First-principles data

With r2SCAN meta-GGA, we obtain for Al$_{2}$Rh$_{3}$Ti (No. 123) a nearest neighbours (Rh–Al) of 2.60 Å and a nearest neighbours (Ti–Rh) of 2.63 Å.

Calculations on La3AsTe2 (Immm) with r2SCAN+rVV10 yield a nearest neighbours (La–As) of 3.02 Å and a nearest neighbours (La–Te) of 3.20 Å.

Calculations on NPt$_{2}$W$_{3}$ (No. 213) with r2SCAN meta-GGA yield a nearest neighbours (W–N) of 2.16 Å and a nearest neighbours (Pt–Pt) of 2.61 Å.

Calculations on O$_{12}$PbRb$_{4}$U$_{3}$ (No. 229) with r2SCAN meta-GGA yield a nearest neighbours (U–O) of 1.93 Å, a nearest neighbours (Pb–O) of 2.47 Å and a nearest neighbours (Rb–O) of 3.11 Å.

With r2SCAN meta-GGA, we obtain for Au$_{2}$GeLa$_{2}$Sn (No. 156) a nearest neighbours (Au–Ge) of 2.69 Å, a nearest neighbours (Au–Sn) of 2.70 Å, a nearest neighbours (La–Ge) of 3.20 Å and a nearest neighbours (La–Au) of 3.24 Å.

With r2SCAN meta-GGA, we obtain for CaF$_{6}$Hg (No. 148) a nearest neighbours (Hg–F) of 2.07 Å and a nearest neighbours (Ca–F) of 2.27 Å.

With r2SCAN meta-GGA, we obtain for CeSm2ErN4 (P2/m) a nearest neighbours (Er–N) of 2.45 Å, a nearest neighbours (Ce–N) of 2.46 Å and a nearest neighbours (Sm–N) of 2.52 Å.

Calculations on Hf3Mo3As2P (P-62m) with r2SCAN meta-GGA yield a nearest neighbours (Mo–P) of 2.45 Å, a nearest neighbours (Mo–As) of 2.69 Å and a nearest neighbours (Hf–As) of 2.76 Å.

With r2SCAN meta-GGA, we obtain for Sc3Ru4Ga (P4/mmm) a nearest neighbours (Ru–Ga) of 2.63 Å and a nearest neighbours (Sc–Ru) of 2.76 Å.

With r2SCAN+rVV10, we obtain for As$_{2}$Ba$_{3}$Sb$_{4}$Sr$_{3}$ (No. 189) a nearest neighbours (As–As) of 2.61 Å, a nearest neighbours (Sb–Sb) of 2.86 Å, a nearest neighbours (Ba–As) of 3.29 Å and a nearest neighbours (Sr–As) of 3.35 Å.

With r2SCAN meta-GGA, we obtain for P$_{2}$Pd$_{7}$Te (No. 139) a nearest neighbours (Pd–P) of 2.38 Å and a nearest neighbours (Pd–Te) of 2.83 Å.

With r2SCAN meta-GGA, we obtain for Fe$_{2}$Mn$_{4}$SiSn (No. 115) a nearest neighbours (Fe–Si) of 2.56 Å, a nearest neighbours (Mn–Fe) of 2.56 Å, a nearest neighbours (Mn–Mn) of 2.58 Å and a nearest neighbours (Mn–Sn) of 2.74 Å.